Q: What does DFT-HSE06 give for Si-site Fe in 3C-SiC (3C polytype, charge +2, spin 1, about Td symmetry, nucleus: Si with 4 C at 1.88 to 1.90 Å, 6.17 Å from the atom with the most spin, mean of 12 alike) (remark: may be spin-contaminated; the isotropic part lacks core polarization)?
A: The ²⁹Si a_iso is -1.14 MHz and the anisotropic ²⁹Si hyperfine constant b (A∥ = a + 2b) is 0.11 MHz.